Simulation summary

## Si DB backed by three N atoms near the interface of Si3N4 with the polar faces of Al0.25Ga0.75N, 1.0 Å into the amorphous Si3N4 from interface 2, the N face, (000-1), of Al0.25Ga0.75N against Si3N4, total charge +1, reaction: Si-H + H on an anion → bare Si + H2
HSE06 + transition-state theory with a kT/h prefactor results
remark: one path at one site in one model; the bonds that change differ from those named; not checked against measurements
log10 of the ZPE-corrected forward rate constant in s⁻¹ at 125 °C: -9.1
log10 of the ZPE-corrected forward rate constant in s⁻¹ at 400 °C: 0.1

## layered hexagonal (held flat) Al0.83Sc0.17N with Ga on 8.33% of the cation sites, stress-free, one quasi-random Al36Sc8Ga4N48 cell
LDA results
remark: not checked against measurements
total energy difference with respect to the wurtzite phase: 129.7 meV per formula unit

## elementary step Mo(C2H5)I3* + H* → MoI3* + C2H6* on Mo(110)
harmonic transition-state theory on RPBE//rev-vdW-DF2 results
remark: further bonds break past the saddle
log10 of the forward rate constant in site⁻¹ s⁻¹ at 200 °C and unit coverages: 4.7
log10 of the forward rate constant in site⁻¹ s⁻¹ at 300 °C and unit coverages: 6.1
log10 of the forward rate constant in site⁻¹ s⁻¹ at 400 °C and unit coverages: 7.2

## an isolated pair of neutral Ar and Au atoms, lowest electronic state found, head-on collision, by centre-of-mass energy
scalar-relativistic r²SCAN results
remark: not checked against measurements
apsis of the collision at 1000 eV: 0.619 Å
apsis of the collision at 3000 eV: 0.4353 Å

## electron-impact ion-pair formation from gas-phase Ru(O)H giving RuH⁺ and O⁻
CCSD(T)//ωB97X-D3(BJ) results
remark: not checked against measurements; some of this molecule's thresholds have a large triples correction; a ground state's spin is unsure
minimum energy thermochemically required for the reaction at 0 K: 11.75 eV

## Nb(110) with a terrace F coverage of 0.8 nm⁻², etch step *NbF + *F → NbF2(g) (the Nb is an adatom, and takes F from the terrace), periodic surface cell, 1.23 nm² in area
rev-vdW-DF2//r²SCAN+rVV10 results
remark: not checked against measurements; a higher saddle may lie on the way
Ea: 0.39 eV
ETS − E_products(ads): 0.81 eV

## amorphous In-Ga-Zn-O (In:Ga:Zn = 10:1:1), O atom (bonded to 2 In and 1 Ga; to 3 In and 1 Ga without the defect; 3.80 Å from the defect) at interstitial H (charge -1; as a hydroxyl; nearest metals Zn at 2.3 Å, Ga at 2.4 Å, In at 2.6 Å, In at 2.6 Å and In at 2.9 Å)
r2SCAN results
remark: not checked against measurements; a learned potential made the glass; it may ionize in a larger cell; metals trap two of the electrons, and in HSE06 such forms are almost never as stable as charge +1; includes a lasting rearrangement of the glass; without the cell's charged background, about 0.2 eV higher per unit of positive charge; with the core hole its sign may differ
initial-state oxygen 1s core-electron binding energy minus its mean value in the film without defects: 0.03 eV
O 1s binding energy shift without final-state effects, relative to the same atom in the absence of the defect: 0.18 eV

## indium zinc oxide (amorphous, 1 In per 1 Zn), In atom (bonded to 6 O at 2.09 to 2.32 Å), melt-quench model no. 4, without defects
r2SCAN results
remark: such values missed their lab check, which had only other elements; a learned potential made the glass
¹¹⁵In C_Q: -127 MHz
quadrupolar asymmetry parameter ηQ: 0.27

## wurtzite AlN (space group P63mc), Zn at the Al position paired with a vacant N site (Zn_Al–Va_N), minimum-energy configuration at every charge state
HSE06 results
remark: not checked against measurements
CTL (+2/+1) referenced to the valence band edge, cell volume changed hydrostatically by -1.5%: 1.286 eV
CTL (+2/+1) referenced to the valence band edge, cell volume changed hydrostatically by +1.5%: 1.471 eV
ε(+2/+1) − E_VBM at -2% biaxial (001) strain: 1.303 eV
ε(+2/+1) − E_VBM at +2% biaxial (001) strain: 1.439 eV
defect level E(+2/+1) − Ev in the most stable orientation, uniaxially stressed along [100] to -1% strain: 1.377 eV
defect level E(+2/+1) − Ev in the most stable orientation, uniaxially stressed along [100] to +1% strain: 1.398 eV

## a-InGaZnO4 at a low density of 4.75 g/cm³, In atom (neighbours O at 2.09, 2.09, 2.13 and 2.13 Å; nearest metal Zn at 3.16 Å; 1.95 Å from the defect) at an O vacancy (charge +1; the missing O was bonded to 2 In and 1 Ga; nearest metals Ga at 1.7 Å, In at 2.0 Å, In at 2.3 Å, Ga at 3.3 Å and Zn at 3.8 Å)
r2SCAN results
remark: not checked against measurements; a learned potential made the glass; this method's Ga and In couplings were 30 to 70% too small in two measured radicals; the isotropic part lacks core polarization; this form is never the stable one in HSE06
¹¹⁵In Fermi contact hyperfine coupling: 1149 MHz
smallest-magnitude principal value of the ¹¹⁵In hyperfine tensor: 1104 MHz
¹¹⁵In HFCC (intermediate-magnitude principal component): 1112 MHz
¹¹⁵In HFCC (largest-magnitude principal component): 1232 MHz

## Sb4Ta5 (space group I4/m), structure optimized with r2SCAN
r²SCAN + Boltzmann transport with a constant relaxation time results
remark: this method missed its lab check on Hall coefficients for a constant mean free path; a component's sign depends on the scattering that is assumed
ordinary low-field Hall coefficient RH for B ∥ a at 295 K (negative for electrons): -1.49 ×10⁻¹⁰ m³/C
RH (ordinary, B → 0, B ∥ c, T = 295 K, negative if electron-like): -14.2 ×10⁻¹⁰ m³/C
direction-averaged initial slope dρ_H/dB of the ordinary Hall resistivity at 295 K (negative if electron-like): -5.72 ×10⁻¹⁰ m³/C

## shorted FeCAP made of (111)-oriented Pca21 HfO2 and Ru(0001) electrodes, 6-cation-layer monodomain film, sharp interfaces, hcp Ru electrodes strained to the film lattice, P referenced to cubic fluorite
PBEsol with a finer k-mesh on r²SCAN+rVV10 geometries results
remark: the same calculation in r2SCAN+rVV10 missed its lab check; includes any change in the interface's bonding
change in electron Schottky barrier height on polarization reversal (P away from minus toward the electrode): -0.18 eV

## I transfer from adsorbed SiHI2 to the Mo/Si-terminated tetragonal MoSi2(110) surface to give SiHI* and I*
optB88-vdW//rev-vdW-DF2 results
remark: not checked against measurements
reaction energy E_rxn, non-interacting separate adsorbates: 0.12 eV

## gas-phase DI channel e⁻ + LaCl3(NH3) → 2e⁻ + LaCl2(NH3)⁺ + Cl
r²SCAN-D4//ωB97X-D3(BJ) results
remark: not checked against measurements
minimum energy thermochemically required for the reaction at 0 K: 10.70 eV

## Ga-doped wurtzite Al0.75Sc0.25N with Ga on 8.33% of cation sites, (0001) thin film, in-plane biaxial strain 0%, one Al32Sc12Ga4N48 quasirandom supercell, homogeneous ferroelectric switching along the path through the planar h-BN-like configuration
PBEsol results
remark: not checked against measurements
transition-state energy for polarization switching, relative to the initial polar state: 267.4 meV per formula unit
energy of the switched state referenced to the as-built state, dopants staying on the same sites: 4.5 meV per formula unit

## Pca2_1 Hf0.5Zr0.5O2 (100) slab in vacuum (6 cation layers), polar c axis, alternating Hf and Zr planes, 2×1 supercell, clean surfaces
r²SCAN+rVV10 results
remark: not checked against measurements
effective coordination number (ECoN) of cation layer 1 from the positive polar face: 4.8
effective coordination number (ECoN) of cation layer 2 from the positive polar face: 6.1
effective coordination number (ECoN) of cation layer 3 from the positive polar face: 6.5
effective coordination number (ECoN) of cation layer 4 from the positive polar face: 6.6
effective coordination number (ECoN) of cation layer 5 from the positive polar face: 6.5
effective coordination number (ECoN) of cation layer 6 from the positive polar face: 4.9